{"formula": "Mg2RuIn", "sg": "P63/mmc", "case": "(0001) surface, 12.5 Å film", "xc": "rev-vdW-DF2", "workfunction [eV]": 3.49}
{"formula": "ZrTi2Mn", "sg": "P4/mmm", "case": "(110) surface, 8.5 Å film", "xc": "LDA", "workfunction [eV]": 4.25}
{"formula": "HfZrGa2", "sg": "I41md", "case": "(110) surface, 5.4 Å film", "xc": "HISS", "workfunction [eV]": 4.92}
{"formula": "TiPdNiAl", "sg": "F-43m", "case": "(110) surface, 12.8 Å film", "xc": "HSE06", "workfunction [eV]": 4.31}
{"formula": "LaGe", "sg": "Cmcm", "case": "(100) surface, 6.8 Å film", "xc": "r2SCAN", "workfunction [eV]": 3.43}
{"formula": "MgYPd2", "sg": "P4/mmm", "case": "(110) surface, 4.8 Å film", "xc": "r2SCAN+D3(BJ)", "workfunction [eV]": 3.39}
{"formula": "Cu3Sn", "sg": "I4/mmm", "case": "(100) surface, 3.8 Å film", "xc": "r2SCAN", "workfunction [eV]": 4.36}
{"formula": "(101) Ta₄FeRh surface", "sg": "P4/mcc, tetragonal", "case": "7.8 Å film", "xc": "PBEsol", "workfunction [eV]": 4.41}